First-principles data

formula & case & functional & remark & result \\
\hline
gaseous RhH(chd)⁻ & doublet, anion of: (1,3-cyclohexadiene)hydridorhodium & ωB97X-D3(BJ) & - & Hirshfeld charge on Rh -0.01 e; q_Hirshfeld(terminal H on central Rh) -0.27 e; Hirshfeld charge on the 1,3-cyclohexadiene ligand -0.72 e; Hirshfeld spin population ρ_spin(Rh) 0.83; Hirshfeld Nα − Nβ for the terminal H on the central Rh 0.01; Hirshfeld spin population on the 1,3-cyclohexadiene ligand 0.15 \\
gaseous RhBr2⁺ & triplet, cation of: rhodium dibromide & ωB97X-D3(BJ) & a ground state's spin is unsure & Hirshfeld charge on Rh 0.67 e; partial charge per Br atom (Hirshfeld) 0.17 e; Hirshfeld spin population ρ_spin(Rh) 1.38; Hirshfeld spin population on each Br atom 0.31 \\
gaseous RhBr3⁻ & quartet, anion of: rhodium tribromide & ωB97X-D3(BJ) & a ground state's spin is unsure & Hirshfeld charge on Rh 0.30 e; partial charge per Br atom (Hirshfeld) -0.43 e; Hirshfeld spin population ρ_spin(Rh) 2.36; Hirshfeld spin population on each Br atom 0.21 \\
gaseous Rh(thd)(CO)⁺ & doublet, cation of: carbonyl(2,2,6,6-tetramethyl-3,5-heptanedionato)rhodium & ωB97X-D3(BJ) & - & Hirshfeld charge on Rh 0.67 e; Hirshfeld charge on the 2,2,6,6-tetramethyl-3,5-heptanedionato ligand 0.17 e; Hirshfeld charge on the CO ligand 0.17 e; Hirshfeld spin population ρ_spin(Rh) 0.97; Hirshfeld spin population on the 2,2,6,6-tetramethyl-3,5-heptanedionato ligand 0.02; spin population (Hirshfeld) of coordinated CO 0.00 \\
gaseous Rh(hfac)(CO)2 & name: dicarbonyl(hexafluoroacetylacetonato)rhodium & ωB97X-D3(BJ) & - & Hirshfeld charge on Rh 0.25 e; Hirshfeld charge on the hexafluoroacetylacetonato ligand -0.31 e; charge per CO ligand (Hirshfeld) 0.03 e \\
gaseous Rh(OMe)2⁺ & singlet, rearranged, cation of: dimethoxorhodium & ωB97X-D3(BJ) & - & Hirshfeld charge on Rh 0.55 e \\
gaseous Rh(thd)⁺ & doublet, cation of: (2,2,6,6-tetramethyl-3,5-heptanedionato)rhodium & ωB97X-D3(BJ) & - & Hirshfeld charge on Rh 0.76 e; Hirshfeld charge on the 2,2,6,6-tetramethyl-3,5-heptanedionato ligand 0.24 e; Hirshfeld spin population ρ_spin(Rh) 0.98; Hirshfeld spin population on the 2,2,6,6-tetramethyl-3,5-heptanedionato ligand 0.02 \\
gaseous Rh(allyl)2 & name: bis(allyl)rhodium & ωB97X-D3(BJ) & - & Hirshfeld charge on Rh 0.30 e; Hirshfeld charge on each allyl ligand -0.15 e; Hirshfeld spin population ρ_spin(Rh) 0.81; Hirshfeld spin population on each allyl ligand 0.10 \\
gaseous Rh(CO) & name: carbonylrhodium & ωB97X-D3(BJ) & - & Hirshfeld charge on Rh 0.14 e; Hirshfeld charge on the CO ligand -0.14 e; Hirshfeld spin population ρ_spin(Rh) 1.03; spin population (Hirshfeld) of coordinated CO -0.03 \\
gaseous Rh(cod) & name: (1,5-cyclooctadiene)rhodium & ωB97X-D3(BJ) & - & Hirshfeld charge on Rh 0.22 e; Hirshfeld charge on the 1,5-cyclooctadiene ligand -0.22 e; Hirshfeld spin population ρ_spin(Rh) 0.86; Hirshfeld spin population on the 1,5-cyclooctadiene ligand 0.14 \\
gaseous Rh(NH2)3 & name: triamidorhodium & ωB97X-D3(BJ) & - & Hirshfeld charge on Rh 0.37 e; sum of Hirshfeld atomic charges within each amido ligand -0.12 e \\
gaseous RhCp(PH3)⁻ & doublet, anion of: (cyclopentadienyl)(phosphine)rhodium & ωB97X-D3(BJ) & - & Hirshfeld charge on Rh -0.08 e; q_Hirshfeld(Cp) -0.66 e; phosphine Hirshfeld charge -0.26 e; Hirshfeld spin population ρ_spin(Rh) 0.81; Hirshfeld spin population on the Cp ligand 0.12; PH3 ligand spin population (Hirshfeld) 0.07 \\
gaseous Rh(C5Me5)(C2H4)⁺ & doublet, cation of: (ethylene)(pentamethylcyclopentadienyl)rhodium & ωB97X-D3(BJ) & - & Hirshfeld charge on Rh 0.43 e; Hirshfeld charge on the pentamethylcyclopentadienyl ligand 0.49 e; ethylene ligand charge (Hirshfeld) 0.08 e; Hirshfeld spin population ρ_spin(Rh) 0.54; Hirshfeld spin population on the pentamethylcyclopentadienyl ligand 0.32; Hirshfeld spin population on the ethylene ligand 0.14 \\
gaseous Rh(allyl)(CO)3⁺ & doublet, cation of: (allyl)tricarbonylrhodium & ωB97X-D3(BJ) & - & Hirshfeld charge on Rh 0.39 e; stockholder (Hirshfeld) charge of the coordinated allyl 0.22 e; lowest CO ligand charge (Hirshfeld) 0.13 e; highest q_Hirshfeld among the carbonyl ligands 0.14 e; Hirshfeld spin population ρ_spin(Rh) 0.79; Hirshfeld spin population on the allyl ligand 0.03 \\
gaseous Rh(EtCp)2⁺ & singlet, cation of: bis(ethylcyclopentadienyl)rhodium & ωB97X-D3(BJ) & - & Hirshfeld charge on Rh 0.45 e; Hirshfeld charge on each ethylcyclopentadienyl ligand 0.28 e \\
gaseous Rh(allyl)(CO)⁻ & doublet, anion of: (allyl)(carbonyl)rhodium & ωB97X-D3(BJ) & - & Hirshfeld charge on Rh -0.09 e; stockholder (Hirshfeld) charge of the coordinated allyl -0.52 e; Hirshfeld charge on the CO ligand -0.38 e; Hirshfeld spin population ρ_spin(Rh) 0.65; Hirshfeld spin population on the allyl ligand 0.18; spin population (Hirshfeld) of coordinated CO 0.16 \\
gaseous RhCp(C2H4)2⁺ & doublet, cation of: (cyclopentadienyl)bis(ethylene)rhodium & ωB97X-D3(BJ) & - & Hirshfeld charge on Rh 0.43 e; q_Hirshfeld(Cp) 0.27 e; least positive Hirshfeld charge on one ethylene ligand 0.14 e; most positive Hirshfeld charge on one ethylene ligand 0.16 e; Hirshfeld spin population ρ_spin(Rh) 0.56; Hirshfeld spin population on the Cp ligand 0.27 \\
gaseous Rh(MeCp)(C2H4)⁺ & doublet, cation of: (ethylene)(methylcyclopentadienyl)rhodium & ωB97X-D3(BJ) & - & Hirshfeld charge on Rh 0.48 e; net charge on the methylcyclopentadienyl ligand from Hirshfeld population analysis 0.38 e; ethylene ligand charge (Hirshfeld) 0.14 e; Hirshfeld spin population ρ_spin(Rh) 0.63; Hirshfeld spin on the C₅H₄Me ligand 0.25; Hirshfeld spin population on the ethylene ligand 0.11 \\
gaseous RhI2⁻ & triplet, anion of: rhodium diiodide & ωB97X-D3(BJ) & - & Hirshfeld charge on Rh -0.03 e; partial charge per I atom (Hirshfeld) -0.49 e; Hirshfeld spin population ρ_spin(Rh) 1.82; Hirshfeld spin population on each I atom 0.09 \\
gaseous RhOCl⁻ & quartet, anion of: chlorooxorhodium & ωB97X-D3(BJ) & - & Hirshfeld charge on Rh 0.07 e; Hirshfeld charge on O -0.53 e; Hirshfeld charge on Cl -0.54 e; Hirshfeld spin population ρ_spin(Rh) 2.10; Hirshfeld spin population ρ_spin(O) 0.79; Hirshfeld spin population ρ_spin(Cl) 0.10 \\
gaseous Rh(NH2)(OAc)2⁺ & doublet, cation of: bis(acetato)(amido)rhodium & ωB97X-D3(BJ) & - & Hirshfeld charge on Rh 0.77 e; q_Hirshfeld(NH2 ligand) 0.28 e; Hirshfeld charge on each acetato ligand -0.02 e; Hirshfeld spin population ρ_spin(Rh) 0.33; Hirshfeld spin density on the amido ligand 0.65; Hirshfeld spin population on each acetato ligand 0.01 \\
gaseous RhOF2 & name: difluorooxorhodium & ωB97X-D3(BJ) & - & Hirshfeld charge on Rh 0.74 e; Hirshfeld charge on O -0.19 e; partial charge per F atom (Hirshfeld) -0.28 e; Hirshfeld spin population ρ_spin(Rh) 0.56; Hirshfeld spin population ρ_spin(O) 0.41; Hirshfeld spin population on each F atom 0.02 \\
gaseous Rh(O2CH)2 & name: bis(formato)rhodium & ωB97X-D3(BJ) & - & Hirshfeld charge on Rh 0.57 e; Hirshfeld charge on each formato ligand -0.29 e; Hirshfeld spin population ρ_spin(Rh) 0.97; Hirshfeld spin population on each formato ligand 0.02 \\
gaseous Rh(cod)⁺ & singlet, cation of: (1,5-cyclooctadiene)rhodium & ωB97X-D3(BJ) & - & Hirshfeld charge on Rh 0.54 e; Hirshfeld charge on the 1,5-cyclooctadiene ligand 0.46 e \\